Compound  System  Method  Remark  Result
amorphous mixed oxide of indium, gallium and zinc in the atomic proportions 2:3:1  In atom (neighbours O at 2.09, 2.09, 2.10, 2.12 and 2.27 Å; nearest metal Zn at 3.25 Å; 4.39 Å from the defect) at an O vacancy holding one H (charge 0; as H on metal; the missing O was bonded to 1 In, 2 Ga and 1 Zn; nearest metals Ga at 1.9 Å, Zn at 2.1 Å, Ga at 2.5 Å, In at 2.7 Å and Ga at 3.3 Å)  LAK on r2SCAN geometries  a learned potential made the glass; it may ionize in a larger cell; this form is never the stable one in HSE06  integrated s spin density within the atom's PAW sphere 0.011 electrons; p contribution to the atom's net spin in its projector augmented-wave (PAW) sphere 0.004 electrons; d contribution to the atomic spin moment inside the PAW sphere 0.000 electrons
antipolar o-HfO2 (100) film (Pbca, freestanding, 6 cation layers thick)  indexed on a 10.0 × 5.2 × 5.0 Å cell, with 1 NH3 taken up on each face per 26 Å² cell  r2SCAN+rVV10  not checked against measurements; the bare film is only metastable  average adsorption energy E_ads per NH3 molecule, referenced to the clean slab (negative if favourable) -1.769 eV